Compound & Symmetry & Theory & Result \\
\hline
Ag2CuInF6 & P21/c & r2SCAN meta-GGA & mean Bader basin volume (Ag) 18.9 Å³; mean Bader basin volume (Cu) 11.1 Å³; mean Bader basin volume (In) 11.2 Å³; mean Bader basin volume (F) 12.9 Å³ \\
Y2Co2Sn & Cmmm & r2SCAN meta-GGA & mean Bader basin volume (Y) 16.1 Å³; mean Bader basin volume (Co) 19.1 Å³; mean Bader basin volume (Sn) 34.0 Å³ \\
W3CoB3 & Cmcm & r2SCAN meta-GGA & mean Bader basin volume (W) 12.7 Å³; mean Bader basin volume (Co) 9.7 Å³; mean Bader basin volume (B) 7.9 Å³ \\
Sc6GaAl3 & P21/m & r2SCAN meta-GGA & mean Bader basin volume (Sc) 13.7 Å³; mean Bader basin volume (Ga) 30.7 Å³; mean Bader basin volume (Al) 29.9 Å³ \\
Ti4N3 & C2/m & r2SCAN meta-GGA & mean Bader basin volume (Ti) 10.3 Å³; mean Bader basin volume (N) 11.3 Å³ \\
Ru2VGe & P4/mmm & r2SCAN meta-GGA & mean Bader basin volume (Ru) 16.1 Å³; mean Bader basin volume (V) 9.1 Å³; mean Bader basin volume (Ge) 12.4 Å³ \\
Na2In2SnSe6 & C2/m & r2SCAN+rVV10 & mean Bader basin volume (Na) 9.7 Å³; mean Bader basin volume (In) 16.5 Å³; mean Bader basin volume (Sn) 16.6 Å³; mean Bader basin volume (Se) 35.0 Å³ \\
Sr2CuPtO6 & I4/m & r2SCAN+U & mean Bader basin volume (Sr) 15.7 Å³; mean Bader basin volume (Cu) 8.6 Å³; mean Bader basin volume (Pt) 11.1 Å³; mean Bader basin volume (O) 12.1 Å³ \\
Sr3Ni6Si2P4 & Immm & r2SCAN meta-GGA & mean Bader basin volume (Sr) 17.7 Å³; mean Bader basin volume (Ni) 13.1 Å³; mean Bader basin volume (Si) 17.3 Å³; mean Bader basin volume (P) 20.7 Å³ \\
C2H8ONI & P-1 & r2SCAN+rVV10 & mean Bader basin volume (C) 7.6 Å³; mean Bader basin volume (H) 4.6 Å³; mean Bader basin volume (O) 15.4 Å³; mean Bader basin volume (N) 12.9 Å³; mean Bader basin volume (I) 52.5 Å³ \\
PdZn2Al & P4/mmm & r2SCAN meta-GGA & mean Bader basin volume (Pd) 20.1 Å³; mean Bader basin volume (Zn) 13.6 Å³; mean Bader basin volume (Al) 9.0 Å³ \\
V2RhAu & P4/mmm & r2SCAN meta-GGA & mean Bader basin volume (V) 10.5 Å³; mean Bader basin volume (Rh) 17.3 Å³; mean Bader basin volume (Au) 19.5 Å³ \\
BaYSe2 & R3m & r2SCAN+rVV10 & mean Bader basin volume (Ba) 29.2 Å³; mean Bader basin volume (Y) 16.1 Å³; mean Bader basin volume (Se) 35.0 Å³ \\
SrPoS3 & Pna21 & r2SCAN+rVV10 & mean Bader basin volume (Sr) 19.2 Å³; mean Bader basin volume (Po) 21.6 Å³; mean Bader basin volume (S) 30.8 Å³ \\
KOs(PO4)2 & R-3 & r2SCAN meta-GGA & mean Bader basin volume (K) 22.1 Å³; mean Bader basin volume (Os) 10.5 Å³; mean Bader basin volume (P) 2.9 Å³; mean Bader basin volume (O) 15.7 Å³ \\
12R-Ba4ZrRu3O12 & - & r2SCAN meta-GGA & mean Bader basin volume (Ba) 22.3 Å³; mean Bader basin volume (Zr) 9.8 Å³; mean Bader basin volume (Ru) 10.3 Å³; mean Bader basin volume (O) 12.6 Å³ \\